Q: What does HSE give for the complex formed by a manganese atom occupying a gallium lattice site and a nitrogen monovacancy (MnGa–VN) in wurtzite GaN in P6_3mc, hexagonal (charge +1, spin 2, about Cs symmetry, nucleus: N with 1 Mn at 1.93 Å and 3 Ga at 1.98 Å, 1.93 Å from the atom with the most spin)?
A: The net p spin on the atom (in its PAW sphere) is -0.082 electrons.

Task: estimate the GGA-PBEsol result for the band of the antisymmetric N-H stretch of weakly hydrogen-bonded NH2 bonded to Hf and Si (one mode per cell) at the reacting site before the step N-Hf(NH2)(NEtMe)2* + NH3 → N-Hf(NH2)2(NEtMe)* + HNEtMe (earlier: Hf(NEtMe)4 binds at N-H and loses NEtMe as HNEtMe, then NH3 replaces the grafted group's NEtMe with NH2, releasing HNEtMe) on β-Si3N4(0001) covered with NH2 (6.0 nm⁻²) and NH (6.0 nm⁻²) (1.5 nm² surface cell) (remark: not checked against measurements; rough, from few k-points).
Answer: infrared intensity (per cell, summed over both in-plane directions) 42 km/mol

Task: estimate the GGA-PBEsol result for the band of the Si-O stretch of OH bonded to Hf and Si (one mode per cell) at the reacting site before the step O-HfI3* + H → O-HfI2* + HI (earlier: HfI4 binds at O-H and loses I as HI) on SiO2(101) (α-cristobalite, 4.9 single silanols/nm²) (1.6 nm² surface cell).
Answer: mean length of the stretching bonds 1.689 Å

Task: estimate the HSE06-D3(BJ)//r2SCAN+rVV10 with a CCSD(T) cluster correction result for the etch step (*Ge)(*Si)GeH2 + H(g) → (*Si)GeH3 + *Ge• (H• breaking the Ge-Ge back bond; once the site has reacted with 1 H2) on Si0.5Ge0.5(100)-2×1 with one H saturating the dangling bond of each dimer atom (at a site with one Ge that starts bonded to H at 1.53, H at 1.54, Si at 2.39 and Ge at 2.43 Å, whose 2.43 Å bond breaks, 1.22 nm² cell) (remark: not checked against measurements; one random arrangement of the alloy).
Answer: reaction energy (from the separated reactants to the product) -0.95 eV

Q: What does PBEsol on r2SCAN+rVV10 geometries give for a short-circuited Mo(110)/ZrO2(001)/Mo(110) capacitor with a polar Pca2_1 film (8 cation planes thick, bcc Mo strained to fit the film, abrupt single-domain model, polarization counted from cubic fluorite, with 1/2 F added for each outermost cation at its top interface, polarized away from the top interface) (remark: the same calculation in HSE06 missed its lab check)?
A: The electron barrier (interface that the polarization points away from) is 1.21 eV, the electron barrier (interface that the polarization points toward) is 1.19 eV, the hole barrier (interface that the polarization points away from) is 2.64 eV and the hole barrier (interface that the polarization points toward) is 2.67 eV.

Q: What does DD-PBE0 on HSE06 geometries give for Ba on Hf's site next to F on O's site in monoclinic HfO2 in P21/c (charge 0, spin 1/2, on the O site with 3 Hf at a mean 2.08 Å, about C1 symmetry, nucleus: O with 3 Hf at 2.05 to 2.11 Å, 2.66 Å from the atom with the most spin) (remark: this charge is never the stable one)?
A: The isotropic ¹⁷O hyperfine coupling a is -5.94 MHz, the axial ¹⁷O hyperfine coupling b (A∥ = a + 2b) is -4.17 MHz, the quadrupole coupling eQVzz/h of ¹⁷O is -0.69 MHz and the net spin on the atom (in its Voronoi cell) is 0.023 electrons.

Q: What does RPBE give for diffusion of the pair of substitutional Sb and a vacancy on Si sites along the (114)[1-10] symmetric tilt grain boundary in C11b WSi2 (remark: not checked against measurements)?
A: The migration barrier (along [1-10]) is 2.81 eV, the migration barrier (along [22-1]) is 3.53 eV, the migration barrier in the easiest direction minus the bulk's is 1.83 eV and the migration barrier in the easiest direction minus the bulk's, plus the segregation energy is -0.88 eV.

Task: estimate the r2SCAN+rVV10//rev-vdW-DF2 result for the reaction RhCl* + H* → Rh* + HCl* on Rh(100) (remark: the same calculation in rev-vdW-DF2 missed its lab check; freeing the products takes more than this barrier; no saddle, and the path may rise further; a reactant or product has no intact minimum).
Answer: energy of the proposed path's top above the separately adsorbed reactants 1.65 eV

Q: What does HSE give for an O dangling bond (backed by one Ge) with Cl in place of the O near the interface of GeO2 on Ge(001) (5.0 angstroms inside the GeO2 (amorphous) from interface 2) (remark: one site in one model; not checked against measurements)?
A: The passivation reaction energy (negative if exothermic) exchanging atoms with Cl2 molecules and O2 molecules (Fermi level at mid-gap of Ge) is -1.17 eV.

Q: What does HSE06 on r2SCAN geometries give for an O atom (bonded to 1 Ga and 3 Zn; 3.40 Å from the defect) at an O vacancy holding one H (charge -1; as H on metal; the missing O was bonded to 2 In and 2 Zn; nearest metals In at 2.0 Å, Zn at 2.0 Å, In at 2.1 Å, Zn at 2.3 Å and Ga at 3.4 Å) in non-crystalline In–Ga–Zn oxide with [In]:[Ga]:[Zn] = 2:1:2 (remark: such values missed their lab check; a learned potential made the glass; it may ionize in a larger cell; metals trap two of the electrons, and in HSE06 such forms are almost never as stable as charge +1)?
A: The quadrupole coupling C_Q of ¹⁷O is -1.58 MHz.

Q: What does DD-PBE0 on HSE06 geometries give for an iron atom occupying a zirconium lattice site (FeZr) in monoclinic ZrO2 in P2_1/c, monoclinic (charge -2, spin 2, about C1 symmetry, nucleus: O with 3 Zr at 2.10 to 2.18 Å, 2.47 Å from the atom with the most spin)?
A: The isotropic ¹⁷O hyperfine coupling a is -4.83 MHz, the axial ¹⁷O hyperfine coupling b (A∥ = a + 2b) is -1.33 MHz, the quadrupole coupling eQVzz/h of ¹⁷O is 1.30 MHz and the net spin on the atom (in its Voronoi cell) is 0.023 electrons.

Task: estimate the r2SCAN+rVV10 result for a shorted capacitor of monoclinic (P21/c) Hf0.5Zr0.5O2 (001) between RuAl(110) electrodes (8 cation planes thick, ordered alloy, clamped to the polar phase's lattice, twofold axis a along the polar phase's long axis, CsCl-type RuAl strained to fit the film, abrupt single-domain model, at the narrower of its two interfaces) (remark: not checked against measurements).
Answer: areal density of contacts from the film's Hf to the electrode's Ru 7.6 per nm², shortest length of contacts from the film's Hf to the electrode's Ru 2.66 Å, mean length of contacts from the film's Hf to the electrode's Ru 3.10 Å, areal density of contacts from the film's Hf to the electrode's Al 5.0 per nm², shortest length of contacts from the film's Hf to the electrode's Al 2.87 Å and mean length of contacts from the film's Hf to the electrode's Al 3.00 Å

Task: estimate the transition-state theory on r2SCAN+rVV10 result for the reaction Si-Si + H2S → Si-SH + H-Si of one molecule with one Si-Si bond in H12Si108 model of a-Si:H with 10% H (cleaving one typical 2.41 Å bond, attacked Si 4-fold and leaving Si 4-fold coordinated by Si, angles to the bond at the leaving atom 90°, 107° and 118°) (remark: not checked against measurements; a learned potential made the glass; no tunnelling or back reaction).
Answer: log10 of the prefactor in s⁻¹ (including the zero-point term, 25 °C) 14.2, log10 of the rate constant in s⁻¹ (once the molecule is beside the bond, 400 °C) 4.3, log10 of the prefactor in s⁻¹ (including the zero-point term, 400 °C) 13.4, log10 of the rate constant in s⁻¹ (once the molecule is beside the bond, 900 °C) 7.9 and log10 of the prefactor in s⁻¹ (including the zero-point term, 900 °C) 13.2

Task: estimate the HSE result for the complex formed by a carbon atom occupying an aluminum lattice site and a germanium atom occupying an aluminum lattice site (CAl–GeAl) in corundum (Al2O3) (charge -1, spin 1/2, about C3 symmetry, nucleus: C with 3 O at 1.41 Å and 1 Ge at 1.91 Å, part of the defect, 1.91 Å from the atom with the most spin) (remark: this charge is never the stable one).
Answer: principal ¹³C hyperfine value (smallest in size) 22.4 MHz, principal ¹³C hyperfine value (middle in size) 22.4 MHz, principal ¹³C hyperfine value (largest in size) 33.8 MHz and core-polarization part of the isotropic ¹³C hyperfine coupling -3.21 MHz

Q: What does binary-encounter-Bethe (BEB) theory on G0W0 levels//ωB97X-D3(BJ) give for gaseous Hf(OMe) (name: methoxohafnium) (remark: not checked against measurements)?
A: The total electron-impact ionization cross section at 8 eV is 1.21 Å², the total electron-impact ionization cross section at 10 eV is 2.68 Å², the total electron-impact ionization cross section at 12 eV is 3.91 Å², the total electron-impact ionization cross section at 15 eV is 5.54 Å², the total electron-impact ionization cross section at 20 eV is 7.76 Å² and the total electron-impact ionization cross section at 30 eV is 10.2 Å².

Q: What does r2SCAN on r2SCAN+rVV10 geometries give for a C atom (in C2H6In; bonded to 3 H and In) of reacted InMe3 (split into C2H6In (on Al and F) and CH3 (on Al)) on AlN(0001) slab with three F adatoms per four first-layer Al atoms (at a coverage of 1.00/nm²) (remark: the slab has an unscreened polarization field; other products may be lower)?
A: The Bader charge of C (ground state) is -0.39 e, the Bader charge of C (with the core hole, counting its charge) is -1.21 e and the adsorbate's gain of Bader electrons with the core hole (which overstates the charge transfer) is 0.13.

Q: What does PBE0-D3(BJ)/SMD//B3LYP-D4 give for the aqueous cleavage of the In-N bond of [In(OH)3-NH2]⁻ (a cluster model of InN in an alkali) by HF2⁻ (3 further explicit waters, etchant at 1 mol/L, a path on which the metal first binds the new group) (remark: this method missed its lab check; the change with temperature is unreliable; continuum solvation is poor at so high a charge; another path, with a much lower barrier, may be taken instead; the metal has fewer neighbors than in many solids, so may react far more easily than its film; the metal may hold too few waters; ωB97M-V's barriers on metals are below measured ones)?
A: The log10 of the Eyring rate per bond in s⁻¹ (80 °C, 1 mol/L of etchant) is 7.6.

Task: estimate the CCSD(T)//ωB97X-D3(BJ) result for the gas-phase dissociation ZrF4(OH2) → ZrF4 + H2O (remark: not checked against measurements).
Answer: bond dissociation energy at 0 K 0.71 eV

Q: What does ωB97M-V/SMD//B3LYP-D4 give for the wet-etch step in which HF in water breaks the Si-Ge bond of the SiGe cluster model Si(OH)3-Ge(GeH3)3 (1 M etchant, 3 more waters treated explicitly, associative channel) (remark: this method missed its lab check)?
A: The Gibbs energy of the product complex relative to the separated reactants (25 °C) is -91.2 kJ/mol.

Task: estimate the r2SCAN on HSE06 geometries result for the complex formed by a magnesium atom occupying a hafnium lattice site and an oxygen monovacancy (MgHf–VO) in ZrHfO4 in Pc, monoclinic (polar orthorhombic phase, Hf and Zr in alternate (001) planes, charge -1, spin 1/2, on the O site with 2 Hf and 1 Zr at a mean 2.11 Å, about C1 symmetry, nucleus: O with 1 Hf at 2.01 Å, 1 Zr at 2.10 Å and 1 Mg at 2.12 Å, 3.14 Å from the atom with the most spin).
Answer: quadrupole coupling eQVzz/h of ¹⁷O 0.80 MHz and net spin on the atom (in its Voronoi cell) 0.041 electrons

Q: What does LDA give for (Mg, Ge)-codoped w-GaN with Mg on 25% and Ge on 25% of cation sites (no applied stress, one quasirandom Ga24Mg12Ge12N48 supercell, lowest-energy route found for polarity inversion of 48 f.u., path unconstrained) (remark: not checked against measurements)?
A: The switching barrier is 105.0 meV per formula unit.

Q: What does r2SCAN+rVV10 on rev-vdW-DF2 geometries give for an ordered monolayer of the thiol C12H26S (R-SH → RS* + H*, R = dodecyl, H* on a surface anion) on clean MgO(100) (3.25 molecules per square nanometre, with 2 in the computational cell) (remark: not checked against measurements; protons moved, so the layer isn't quite the equation's product)?
A: The reaction energy per molecule (from the uncoated surface and the gas, negative if favourable) is -1.59 eV.

Task: estimate the r²SCAN result for a Ga atom (bonded to 4 O; 3.81 Å from the defect) at an O vacancy holding one H (charge +1; as H on metal; the missing O was bonded to 2 Ga and 1 Zn; nearest metals Ga at 1.7 Å, Zn at 1.8 Å, Ga at 3.0 Å, Zn at 3.3 Å and Ga at 3.5 Å) in Ga-Zn-O in the amorphous phase (Ga:Zn at. ratio 2:1) (remark: not checked against measurements; a learned potential made the glass; without the cell's charged background, about 0.2 eV higher per unit of positive charge; with the core hole its sign may differ).
Answer: initial-state Ga 1s binding-energy shift (relative to its element's mean in the defect-free film) -0.03 eV and initial-state Ga 1s binding-energy shift (relative to the same atom without the defect) -0.09 eV

Task: estimate the HISS + one-dimensional multiphonon theory with HSE06 coupling result for an oxygen monovacancy (VO) in rhombohedral AlLaO3 in R-3c, rhombohedral (spin magnetic moments of 1 and 0 μB in charge states +1 and 0, respectively) (remark: such values missed their lab check badly, and real capture can be far faster).
Answer: direct multiphonon capture cross-section at 300 K (electron capture at charge +1) 2.5e-14 cm²

Q: What does TASK on r2SCAN geometries give for heavily doped InGaZnO4 (R3m) in which 1.4×10²¹ lead atoms per cm³ replace 11.1% of the zinc atoms (crystal with separate Ga and Zn layers, neutral dopants in a periodic supercell, undoped r2SCAN lattice parameters, without SOC) (remark: not checked against measurements)?
A: The calculated mean energy of the Pb s level in the gap (above the valence band edge) is 1.31 eV, the calculated bottom of the Pb s level in the gap (above the valence band edge) is 1.08 eV, the calculated top of the Pb s level in the gap (above the valence band edge) is 1.37 eV, the filling of the Pb s level in the gap is 100 % and the share on Pb of the Pb s level in the gap is 29 %.

Task: estimate the rev-vdW-DF2 with HSE06 band edges result for a lithium atom occupying a bismuth lattice site (LiBi) in paraguanajuatite (Bi2Se3) (μi = μi(pure element) for every species) (remark: not checked against measurements).
Answer: formation energy with Fermi level in mid gap -0.50 eV and most stable charge with Fermi level in mid gap -2 e

Q: What does LC-ωPBE-D3(BJ)/SMD//B3LYP-D4 give for the aqueous cleavage of the Si-H bond of Si-H at a corner of a ten-atom cage cut from silicon and capped with H, as on a (111) face (a cluster model of silicon) by HF with H3O⁺ (direct reaction with 1 M pre-associated etchant without forming an adduct, 3 extra explicit solvent waters) (remark: this method missed its lab check)?
A: The Gibbs energy barrier at 25 °C (largest rise from the reactants or any minimum reached first) is 152.0 kJ/mol and the log10 of the Eyring rate per bond in s⁻¹ (25 °C, 1 mol/L of preassociated etchant) is -13.8.

Q: What does r²SCAN give for C substituting for Si, plus added H, near the SiO2/Si(001) interface in structural model 3 (3.6 Å on the silicon side of interface no. 1) (remark: one site in one model; not checked against measurements)?
A: The binding energy (positive if bound) relative to a free H atom (charge 0 before and after) is 2.13 eV, the binding energy (positive if bound) relative to a free H atom (Fermi level at the VBM of Si) is 2.13 eV, the binding energy (positive if bound) relative to a free H atom (Fermi level at mid-gap of Si) is 2.13 eV and the binding energy (positive if bound) relative to a free H atom (Fermi level at the CBM of Si) is 2.28 eV.

Q: What does r2SCAN+rVV10 give for the band of the bend of SiH bonded to three Si (the higher in wavenumber of 2 such; one mode per cell) at the reacting site after the step BH3(g) + H* → BH2* + H2(g) (at a surface Ge atom next to Si) on (2×1) phase of H-covered Si(001) (2.4 nm² surface cell) (remark: not checked against measurements; the product may have lower forms)?
A: The infrared intensity (per cell, field normal to the surface) is 0.2 km/mol.

Task: estimate the r²SCAN result for a freestanding [111]-oriented nanowire, 0.43 nm in diameter, of TaC in Fm-3m, cubic (10 atoms per unit cell, composition Ta5C5, T = 300 K, transport along the wire axis) (remark: not checked against measurements; partly reconstructed from the ideal cut; magnetic here, unlike the bulk, perhaps spuriously; another spin state competes; a lower magnetic state may have been missed).
Answer: ballistic conductance 1.00 G₀, ballistic conductance per cross-sectional area 0.538 ×10¹⁵ S/m², ratio to the bulk's ballistic conductance per area 0.473, ratio to the bulk's conductivity (at the same constant relaxation time) 0.297 and share of the ballistic conductance in the better-conducting spin channel 50 %

Task: estimate the harmonic transition-state theory on optB88-vdW//rev-vdW-DF2 result for the reaction HCOOH* → HCOO* + H* on Mo(110) precovered with 1.1 PhMe per nm² (1.75 nm² cell) (remark: the same calculation in rev-vdW-DF2 missed its lab check on clean surfaces' barriers; any barrier to entering the layer is left out).
Answer: log10 of the reaction probability per collision from the gas (300 °C, if the layer doesn't block it) 0.0

Task: estimate the r2SCAN+rVV10 result for the band of the bend of OH bonded to Ga and Ti (the higher in wavenumber of 2 such; one mode per cell) at the reacting site after the step O-H* + TiCl4 → O-TiCl3* + HCl on amorphous InGaZnO4 surface model (OH coverage = 6.9 nm⁻²) (1.2 nm² surface cell) (remark: not checked against measurements; one small patch, and a learned potential made the glass; the product may have lower forms).
Answer: infrared intensity (per cell, field normal to the surface) 31 km/mol